DFT results

Ga dangling bond (backed by two As and one O) with added H near the interface of Al2O3 on Ga-terminated GaAs(001), 0.5 Å from interface 2 on the GaAs side, bottom cation-terminated GaAs(001) surface in contact with Al₂O₃ by HSE (remark: one site in one model; shallow levels aren't counted; a lower structure may be missing) → stable charge across the gap of GaAs 0.00 e